Computed values

* reaction CH2CHCHCH2* + O* → CH2CHCCH2* + OH* on the Ru(10-15) surface: optB88-vdW//rev-vdW-DF2 (remark: not checked against measurements) reaction energy (each species adsorbed separately) 0.80 eV
* reaction cyclo[CH(SiCl3)CHCHCHCH]* → (Cp)* + SiCl3* on Si-terminated Mo3Si(110): rev-vdW-DF2 (remark: not checked against measurements) reaction energy (each species adsorbed separately) -1.17 eV
* HF(ads) → F(ads) + H(ads) on Mo(110) at 10.7 nm⁻² O precoverage, surface cell area 1.12 nm²: r2SCAN+rVV10//rev-vdW-DF2 (remark: not checked against measurements; the layer rearranges into a lower form than its reference; the layer has a lower arrangement that the search missed) reaction energy (each species adsorbed separately) -1.38 eV
* clean W(110), reaction HfCl4 → HfCl4* (between the inhibitors) at a full inhibitor layer of (dimethylamino)trimethylsilane (bound by SiMe3(NMe2) → SiC5H14N* + ½ H2; 2.0 per nm²), 1.48 nm² supercell: r2SCAN+rVV10 (remark: not checked against measurements; the inhibitors move aside, over an unknown barrier) reaction energy (from the separated reactants to the adsorbed products) -1.85 eV
* reaction Rh(acac)(cod)* + O* → Rh(cod)* + CH3C(O)2CHC(CH3)O* on Rh(211), acac: acetylacetonate, cod: 1,5-cyclooctadiene: optB88-vdW//rev-vdW-DF2 (remark: this method puts whole depositions too far uphill) reaction energy (each species adsorbed separately) -0.34 eV
* the reaction Ti(Cp)* → Ti(cyclo[CCHCHCHCH])* + H* on N/Ti-terminated TiN(100): optB88-vdW//rev-vdW-DF2 (remark: this method puts whole depositions too far uphill) reaction energy (each species adsorbed separately) 0.89 eV
* amorphous SiO2 with 4.1 OH per nm², reaction O-H* + Ru(EtCp)2 → O-Ru(EtCp)* + EtCpH (Ru(EtCp)2 = bis(ethylcyclopentadienyl)ruthenium) at a full inhibitor layer of (3-aminopropyl)triethoxysilane (bound by APTES + H* → SiC7H18NO2* + C2H6O; 1.4 per nm²), 1.45 nm² cell: optB88-vdW//r2SCAN+rVV10 (remark: not checked against measurements; one patch of a glass that a learned potential made; the slab has a lower form) reaction energy (from the separated reactants to the adsorbed products) 0.76 eV
* a-HfO2 with a surface OH coverage of 6.7 per nm², reaction C3H7Cl2Si* + H2O → C3H8Cl2OSi + H* at a full inhibitor layer of trichloro(propyl)silane (bound by Si(nPr)Cl3 + H* → SiC3H7Cl2* + HCl; 2.5 per nm²), 1.19 nm² supercell: optB88-vdW//r2SCAN+rVV10 (remark: r2SCAN+rVV10 missed its lab check on layers' densities and losses; one patch of a glass that a learned potential made; other bonds change too) reaction energy (from the separated reactants to the adsorbed products) 0.51 eV, reaction energy (from the separated reactants to the separated products) 1.08 eV, desorption energy of the gaseous product 0.57 eV